r2SCAN+rVV10 run on clean (110) surface of RuAl, etch step CF4(g) → CF3 (on 2 Ru) + F (on 1 Al and 1 Ru) (CF4 breaking its C-F bond), 1.00 nm² slab cell (remark: r2SCAN+rVV10's magnetism here may be an artefact) finished: F-C separation at the saddle point (bond broken in the reaction) = 1.90 Å, lower bound on the magnitude of the transition-state imaginary frequency = 441 cm^-1
r2SCAN+rVV10 run on pristine rutile GeO2(110), etch step CH2F2(g) → CH2F (on 1 O) + F (on 1 Ge) (CH2F2 breaking its C-F bond), A_cell = 1.07 nm² (remark: sensitive to the slab's thickness) finished: scissile F–C bond length in the transition structure = 2.05 Å, TS imaginary frequency (lower bound) = 223 cm^-1